Simulation summary

Pt2MnSb [#139], lattice fixed to that of MnRh2Sb; DFT-PBEsol; computed band gap: 0.00 eV
CuPdCo4 [#174], +1.6% uniaxial strain parallel to [11-20]; optB88-vdW; computed band gap: 0.00 eV
In6K [#221]; DFT-HSE06; formation energy: 0.16 eV/atom
Sn2Ag3Ni3 [#99]; DFT-PBEsol; volume: 15.2 Å³/atom
MnAl2Ga [P63/mmc], spins up-down-up-down; WC (remark: doubtful: it includes the strain energy of another functional's geometry); energy relative to the parallel start: 3.707 meV per Mn atom
GaTlCr4 [#129]; DFT-r2SCAN (remark: doubtful); computed band gap: 0.00 eV
PbLaCsF6 [#150], P3-type order, 40% pairs of dissimilar atoms; DFT-HSE06; volume: 17.6 Å³/atom
Pd3SrB [#74]; HISS; volume: 18.2 Å³/atom
cassiterite (tin dioxide); DFT-HSE06; lattice constant a: 4.755 Å; lattice constant c: 3.188 Å; density: 6.942 g/cm³; mean distance to the nearest neighbour: 2.059 Å; shortest distance from O to its first shell of neighbours: 2.059 Å; longest distance from O to its first shell of neighbours: 2.060 Å [experiment: a = 4.738, c = 3.188 Å (rutile, 299 K, X-ray diffraction), density = 7 g/cm³ (tetragonal)]
cadmium diarsenide (CdAs2) [#98], -0.8% isotropic strain within the (100) plane; HLE17; computed smallest direct gap: 1.213 eV
NbMoC2 [#187], P = 5 GPa; DFT-r2SCAN; volume: 10.5 Å³/atom
In2CaSiO6 [#9], -1.2% isotropic strain within the (001) plane; DFT-PBEsol (remark: doubtful); hole mass (harmonic mean over directions): 2.087 m_e
vanadium monotelluride (VTe) [#63], -2% isotropic strain within the (001) plane; DFT-PBEsol (remark: doubtful); shortest distance from V to its first shell of neighbours: 2.754 Å; longest distance from V to its first shell of neighbours: 2.846 Å
lead oxalate (PbC2O4) [#15], +1.6% isotropic strain within the (010) plane; vdW-DF2 (remark: doubtful); hole mass (harmonic mean over directions): 1.666 m_e
AgSrBaP [#216]; RPA@r²SCAN; formation energy: -0.74 eV/atom
ThOI2 [#160]; SevenNet-l3i5+D3(BJ) (machine-learned potential); shear modulus (Hill average): 17.08 GPa; Young's modulus (Hill average): 45.49 GPa; elastic constant C11: 138.6 GPa; elastic constant C12: 79.73 GPa; elastic constant C13: 10.84 GPa; elastic constant C33: 38.58 GPa